At the r²SCAN level, an O atom (bonded to 2 In and 1 Ga; 3.76 Å from the defect) at an O vacancy (charge +2; the missing O was bonded to 2 In and 2 Zn; nearest metals Zn at 2.2 Å, In at 2.4 Å, In at 2.4 Å, Ga at 3.0 Å and Zn at 3.5 Å) in amorphous InGaZnO₄ (remark: such values missed their lab check; a learned potential made the glass; includes a lasting rearrangement of the glass) shows a NQCC C_Q for ¹⁷O of 4.78 MHz and a η (EFG) of 0.43.